RuSb2Te [Immm] | r2SCAN+rVV10 | n(Ru 4d) per atom summed over filled states: 7.6 | centroid of the occupied Ru 4d PDOS (EF = 0): -2.42 eV | n(Sb 5s) per atom summed over filled states: 1.7 | centroid of the occupied Sb 5s PDOS (EF = 0): -9.30 eV | n(Sb 5p) per atom summed over filled states: 3.2 | centroid of the occupied Sb 5p PDOS (EF = 0): -3.00 eV
NpTeO6 [R-3] | r2SCAN | n(Np 6d) per atom summed over filled states: 1.6 | occupied Np 6d band centre relative to the VBM: -3.48 eV | n(Np 5f) per atom summed over filled states: 3.5 | occupied Np 5f band centre relative to the VBM: -1.55 eV | n(Te 5s) per atom summed over filled states: 0.7 | occupied Te 5s band centre relative to the VBM: -9.59 eV
Mo3Al8 [C2/m] | r2SCAN | n(Mo 4d) per atom summed over filled states: 5.8 | centroid of the occupied Mo 4d PDOS (EF = 0): -2.20 eV | n(Al 3p) per atom summed over filled states: 2.1 | centroid of the occupied Al 3p PDOS (EF = 0): -3.96 eV
AuInO2 [No. 194] | r2SCAN | n(O 2p) per atom summed over filled states: 4.9 | occupied O 2p band centre relative to the VBM: -4.41 eV
MnSnSb [No. 69] | r2SCAN | n(Sb 5s) per atom summed over filled states: 1.8 | centroid of the occupied Sb 5s PDOS (EF = 0): -9.32 eV | n(Sb 5p) per atom summed over filled states: 3.4 | centroid of the occupied Sb 5p PDOS (EF = 0): -3.40 eV
BaTi12S16 [No. 8] | r2SCAN | n(Ba 5p) per atom summed over filled states: 6.0 | centroid of the occupied Ba 5p PDOS (EF = 0): -14.98 eV | n(Ti 3d) per atom summed over filled states: 2.9 | centroid of the occupied Ti 3d PDOS (EF = 0): -2.92 eV | n(S 3p) per atom summed over filled states: 4.7 | centroid of the occupied S 3p PDOS (EF = 0): -4.79 eV
YCu4Ag [No. 216] | r2SCAN | n(Y 4d) per atom summed over filled states: 2.5 | centroid of the occupied Y 4d PDOS (EF = 0): -2.64 eV | n(Cu 3d) per atom summed over filled states: 9.7 | centroid of the occupied Cu 3d PDOS (EF = 0): -3.07 eV | n(Ag 4d) per atom summed over filled states: 9.8 | centroid of the occupied Ag 4d PDOS (EF = 0): -5.10 eV
LaS2 [No. 62] | r2SCAN | n(La 5d) per atom summed over filled states: 1.8 | n(La 4f) per atom summed over filled states: 0.2 | occupied La 4f band centre relative to the VBM: -1.86 eV | n(S 3p) per atom summed over filled states: 4.5 | occupied S 3p band centre relative to the VBM: -2.65 eV
Na2CoH5 [P4/mmm] | r2SCAN | n(Co 3d) per atom summed over filled states: 7.9 | occupied Co 3d band centre relative to the VBM: -0.76 eV | n(H 1s) per atom summed over filled states: 1.3 | occupied H 1s band centre relative to the VBM: -2.68 eV
UPdAs2 [P4/nmm] | r2SCAN | n(U 6d) per atom summed over filled states: 2.8 | n(U 5f) per atom summed over filled states: 2.9 | centroid of the occupied U 5f PDOS (EF = 0): -0.76 eV | n(Pd 4d) per atom summed over filled states: 9.2 | centroid of the occupied Pd 4d PDOS (EF = 0): -3.13 eV | n(As 4s) per atom summed over filled states: 1.5
V2S9 [No. 15] | r2SCAN+rVV10 | n(V 3d) per atom summed over filled states: 3.9 | occupied V 3d band centre relative to the VBM: -2.14 eV | n(S 3p) per atom summed over filled states: 4.2 | occupied S 3p band centre relative to the VBM: -3.71 eV
brownmillerite-type Ca2MnGaO5 [No. 46] | r2SCAN+U | n(Mn 3d) per atom summed over filled states: 4.9 | centroid of the occupied Mn 3d PDOS (EF = 0): -4.07 eV | n(Ga 4s) per atom summed over filled states: 0.5 | centroid of the occupied Ga 4s PDOS (EF = 0): -6.93 eV | n(Ga 4p) per atom summed over filled states: 0.8 | centroid of the occupied Ga 4p PDOS (EF = 0): -4.67 eV